{"compound": "ScTiNi4Ga2", "space_group": "P-6m2", "method": "DFT-r2SCAN", "mean Bader charge (Sc) [e]": 1.60, "mean Bader charge (Ti) [e]": 1.47, "mean Bader charge (Ni) [e]": -0.78, "mean Bader charge (Ga) [e]": 0.03}
{"compound": "SSn2Sr2Y2", "space_group": "I4/mmm, No. 139", "method": "DFT-r2SCAN", "mean Bader charge (Sr) [e]": 1.40, "mean Bader charge (Y) [e]": 1.62, "mean Bader charge (Sn) [e]": -2.19, "mean Bader charge (S) [e]": -1.67}